| Crystal | System | Theory | Remark | Result |
|---|---|---|---|---|
| HF adsorbed on the Al/Rh-terminated RhAl(110) surface | - | detailed balance with unit sticking on r²SCAN+rVV10//rev-vdW-DF2 | the same calculation in rev-vdW-DF2 missed its lab check on binding energies | log10(k_des/s⁻¹) at 200 °C 11.1; log10(k_des/s⁻¹) at 300 °C 11.5; log10(k_des/s⁻¹) at 400 °C 11.7 |
| c-CCCH2CHCCHCH2CH/Ir(111) | - | rev-vdW-DF2 | this method missed its lab check | formation energy relative to CH4(g) and H2(g) 7.10 eV |
| NO on Si(100)-(2×1) bearing an OH–H pair on every dimer in the same-side (non-alternating) arrangement along the row | not dissociated, surface concentration 0.85E14 cm-2 | HSE06-D3//r²SCAN+rVV10 | not checked against measurements; at best metastable, as a reacted form is lower in r2SCAN+rVV10 | adsorption energy E_ads (negative = exothermic) -0.21 eV |
| amorphous oxide with a metal composition of In:Ga:Zn = 10:1:1 | In atom (bonded to 5 O at 2.08 to 2.16 Å), pristine, quenched model 3 | LAK on r²SCAN geometries | such values missed their lab check, which had only other elements; a learned potential made the glass | quadrupole coupling constant C_Q of ¹¹⁵In 185 MHz |
| hydroxylated α-cristobalite SiO2(101) with 4.9 single silanols per nm² | reaction O-SiH2(NEt2)* + NH3 → O-SiH2(NH2)* + HNEt2 (co-reactant's ligand exchange; following O-H* + SiH2(NEt2)2 → O-SiH2(NEt2)* + HNEt2; the grafted Si is bonded to one O of the surface), slab model with a 1.63 nm² lateral cell | rev-vdW-DF2//r²SCAN+rVV10 | r2SCAN+rVV10 missed its lab check on barriers; a higher saddle may lie on the way; the saddle covers only part of the step | forward reaction barrier from the adsorbed state 0.63 eV; transition-state energy relative to the separated reactants 0.11 eV; reverse activation energy from the adsorbed products 0.45 eV; max(Ej − Ei) over all states i and later states j of the reaction path, including the desorbed state 0.63 eV |
| amorphous InGaZnO4 with a low mass density of 5.24 g cm⁻³ | O atom (neighbours Ga at 1.86 Å (which has 4 O), Ga at 1.91 Å (4 O), In at 2.30 Å (5 O); 3.17 Å from the defect) at an O vacancy (charge +1; the missing O was bonded to 1 In and 2 Zn; nearest metals Zn at 2.1 Å, Zn at 2.2 Å, In at 2.2 Å, Zn at 3.5 Å and In at 5.0 Å) | r²SCAN | a learned potential made the glass; this form is never the stable one in HSE06 | s-orbital spin population in the atom's PAW sphere 0.006 electrons; p component of the local spin magnetization in the PAW sphere 0.032 electrons |
| an O vacancy in amorphous In-Zn oxide (In:Zn = 1:2) | 156-atom sample no. 1, Fermi level at the conduction band minimum, against ½O2 | HISS | a learned potential made the glass; not checked against measurements | formation plus migration energy for long-range diffusion, from the lowest-energy site, charge state +2 4.09 eV |
| Ru(10-15) with an adlayer of Al atoms | slab area 1.35 × 10⁻¹⁴ cm² per cell | optB88-vdW//rev-vdW-DF2 | not checked against measurements; lies above a mixture of thinner and denser layers in rev-vdW-DF2 | integral formation energy per adsorbate at 8.9 nm⁻², Al(s) reference -1.61 eV |
| restructured, hydroxylated h-La2O3(0001) surface bearing OH, after OH-to-Cl exchange at 0.8 sites per nm² | periodic surface cell, 1.20 nm² in area | HSE06//r²SCAN+rVV10 | - | E_VBM − E_vac for the upper half of the slab -5.55 eV; LUMO energy of the top half of the slab with respect to the vacuum level -0.90 eV |
| amorphous In-Ga-Zn oxide (In:Ga:Zn = 5:1:3) | O atom (bonded to 2 Ga and 1 Zn; 3.09 Å from the defect) at an O vacancy holding one H (charge -1; as H on metal; the missing O was bonded to 1 Ga and 2 Zn; nearest metals Zn at 2.0 Å, Zn at 2.0 Å, Ga at 2.1 Å, In at 2.6 Å and Ga at 3.3 Å) | HSE06 on r²SCAN geometries | such values missed their lab check; a learned potential made the glass; metals trap two of the electrons, and in HSE06 such forms are almost never as stable as charge +1 | ¹⁷O quadrupolar coupling constant C_Q 6.01 MHz |
| P4mm BaTiO3(001) ferroelectric capacitor with SrO-terminated SrRuO3(001) top and bottom electrodes in short circuit | 17 cation planes thick, ending in TiO2, cubic perovskite SrRuO3 strained to fit the film, abrupt single-domain model, with Zr in place of all the outermost cations at its top interface, polarized toward the top interface | PBEsol with a finer k-mesh on r²SCAN+rVV10 geometries | the same calculation in HSE06 missed its lab check | electron barrier Φe at the interface with negative bound polarization charge 0.94 eV; EC − EF at the interface that the polarisation points towards 0.39 eV; hole Schottky barrier height with polarization pointing away from the interface 0.87 eV; hole Schottky barrier height with polarization pointing toward the interface 1.43 eV |
| F atom elimination from ZrF(OH)3 upon gas-phase electron capture to leave the Zr(OH)3⁻ anion | - | r²SCAN-D4//ωB97X-D3(BJ) | not checked against measurements | Eth (thermochemical, 0 K) 6.48 eV |
| surface of amorphous HfO2, initially clean, with HBr adsorbed at an areal density of 2.5 nm⁻² | periodic surface cell, 1.20 nm² in area | r²SCAN+rVV10 | a rebuilt layer, which a real surface needn't reach; one patch of a glass that a learned potential made | E_VBM − E_vac for the upper half of the slab -6.82 eV; LUMO energy of the top half of the slab with respect to the vacuum level -2.80 eV |
| gas-phase reaction SiClF3 → SiF3 + Cl | - | PBE0-D3(BJ) | - | molar enthalpy of reaction at 298 K 478.7 kJ mol⁻¹; ΔS_reaction (T = 298 K, P = 1 bar) 141 J/(mol K) |
| MoOBr* dissociation to MoO* + Br* at the (321) surface of molybdenum | - | harmonic transition-state theory on rev-vdW-DF2 | this method missed its lab check on barriers | log10(k1/s⁻¹), forward step, T = 200 °C 12.0; log10(k1/s⁻¹), forward step, T = 300 °C 12.1; log10(k1/s⁻¹), forward step, T = 400 °C 12.1; common logarithm of the rate constant of the back reaction in s⁻¹ per site, at 300 °C and unit coverages 9.1 |
| SiClN(CH3)2* dissociation to SiN(CH3)2* and Cl* on C54-phase TiSi2(131) with mixed Si/Ti termination (indexed with a < b < c) | - | harmonic transition-state theory on RPBE//rev-vdW-DF2 | no saddle, as the path falls straight to the products; a reactant or product has no intact minimum | common logarithm of the rate constant of the back reaction in s⁻¹ per site, at 300 °C and unit coverages 7.4 |
| amorphous Ta2O5 film surface with an areal OH density of 4.7/nm² | HfCl4 adsorbed on a full inhibitor layer of butanethiol (bound by BuSH + OH* → C4H9S* + H2O; 3.1 per nm²), less one molecule per cell,, 1.27 nm² of surface per supercell | transition-state theory on ωB97M-V//r²SCAN+rVV10 | not checked against measurements; one patch of a glass that a learned potential made; the slab has a lower form; with estimated vibrations | molecular desorption activation energy from the local Arrhenius slope at 250 °C 1.92 eV; log10 of the rate constant for non-dissociative desorption in s⁻¹ at 150 °C -5.6; log10 of the rate constant for non-dissociative desorption in s⁻¹ at 250 °C -1.2; log10 of the rate constant for non-dissociative desorption in s⁻¹ at 350 °C 1.8 |
| diamond-cubic germanium | Li_i, q = +1, n_def = 1 × 10²⁰ cm⁻³, no scattering by free carriers | PBEsol (partly with r²SCAN force constants) + T-matrix and Boltzmann transport | the same calculation in r2SCAN missed its lab check on dopants that give free carriers; the host's gap nearly or wholly closes in this functional | lattice thermal conductivity at room temperature with defect scattering from force-constant changes only (defect mass neglected) 45.4 W m⁻¹ K⁻¹ |
| product complex of the gas-phase reaction Mo(N(CH3)2)4 + SiH3NHSiH3 → Mo(N(SiH3)2)(N(CH3)2)3 + HN(CH3)2 | singlet; second reactant: a molecular model of an imide bridge; surface modeled: silicon nitride | ωB97X-D3(BJ) | - | hydrogen–nitrogen distance for the bond that the reaction forms 1.01 angstrom; MBO of the H–N bond that forms in the reaction 0.93 |
| gaseous PH2(SiMe3) | name: (trimethylsilyl)phosphine | ωB97M-V without VV10//ωB97X-D3(BJ) | - | molecular dipole moment 1.44 D |
| amorphous In-Ga-Zn oxide (In:Ga:Zn = 4:2:3) | In atom (neighbours O at 2.08, 2.09, 2.17, 2.24, 2.37 and 2.40 Å; nearest metal In at 3.01 Å), defect-free, quenched sample 2 | r²SCAN ΔSCF | not checked against measurements; a learned potential made the glass | In 3d core-level binding energy shift relative to the In average in the defect-free film 0.20 eV |
| Co(0001) with adsorbed CoH(PF3) | - | r²SCAN+rVV10//rev-vdW-DF2 | the same calculation in rev-vdW-DF2 missed its lab check; a ligand is bound by another atom than usual; some starts fell apart, so it may be short-lived | E_f (vs. Co(s), HF(g), PH3(g), H2(g)) -2.57 eV |
| the gas-phase dissociative electron attachment e⁻ + Si(NH2)(OMe) → Si(NH2) + OCH3⁻ | - | ωB97M-V//ωB97X-D3(BJ) | not checked against measurements | Eth (thermochemical, 0 K) 3.16 eV |
| reaction Rh(cod)(Cp)* + H* → Rh(cod)* + CpH* on Rh(211) | cod: 1,5-cyclooctadiene | r²SCAN+rVV10//rev-vdW-DF2 | the same calculation in rev-vdW-DF2 missed its lab check; the saddle is only one stage's, and another may be higher; a lower path, on which other bonds change too, may exist; DFT didn't follow the whole path; the slab's lower magnetic state isn't used | barrier height from the separately adsorbed reactants 0.98 eV |